Computed values

Task: estimate the LDA result for Ge1 Ir2 Sc1 (I4/mmm).
Answer: D(E) averaged from about 0.4 eV below to about 0.4 eV above EF 0.261 states/eV per atom

Task: estimate the HISS result for Al1 Hf1 N1 Ti1 Zr1 (Amm2) (periodic 1/1 multilayer).
Answer: D(E) averaged from about 0.4 eV below to about 0.4 eV above EF 0.368 states/eV per atom

Q: What does r²SCAN+D3(BJ) give for Nb1 Te2 (P-6m2)?
A: The D(E) averaged from about 0.4 eV below to about 0.4 eV above EF is 0.747 states/eV per atom.

Task: estimate the rVV10 result for A15 Mo3Si (Pm-3n).
Answer: D(E) averaged from about 0.4 eV below to about 0.4 eV above EF 0.491 states/eV per atom

Q: What does rSCAN give for Pt4 W1 (I4/m)?
A: The D(E) averaged from about 0.4 eV below to about 0.4 eV above EF is 0.781 states/eV per atom.

Q: What does TASK give for Ag2 As1 P1 Se2 (Pmn21) (periodic 2/2 multilayer) (remark: doubtful: the average over energy may be far from the value at the Fermi level itself, and can even change the other way)?
A: The D(E) averaged from about 0.4 eV below to about 0.4 eV above EF is 0.111 states/eV per atom.

Q: What does MS-B86bl give for Pt2 Rh1 (I4/mmm)?
A: The D(E) averaged from about 0.4 eV below to about 0.4 eV above EF is 1.586 states/eV per atom.

Task: estimate the PBEsol result for In1 Mg4 Ti1 (Amm2).
Answer: D(E) averaged from about 0.4 eV below to about 0.4 eV above EF 0.800 states/eV per atom, spin polarization near the Fermi level 9.91 % and highest spin moment of any atom 0.913 μB

Q: What does AM05 give for AgPtB (P-3m1) (4 + 4 superlattice)?
A: The D(E) averaged from about 0.4 eV below to about 0.4 eV above EF is 0.392 states/eV per atom.

Task: estimate the rSCAN result for Cr3Si (Pm-3n).
Answer: D(E) averaged from about 0.4 eV below to about 0.4 eV above EF 0.645 states/eV per atom

Q: What does r2SCAN give for B3 C3 W4 (Amm2) (periodic 1/1 multilayer) (remark: doubtful: the cells may differ in a second way, such as a distortion that only some of them made, so their differences needn't come from the stated change)?
A: The D(E) averaged from about 0.4 eV below to about 0.4 eV above EF is 0.348 states/eV per atom.

Q: What does WC give for Co2 Pt1 Ti1 (P4/mmm)?
A: The D(E) averaged from about 0.4 eV below to about 0.4 eV above EF is 1.007 states/eV per atom and the highest spin moment of any atom is 0.000 μB.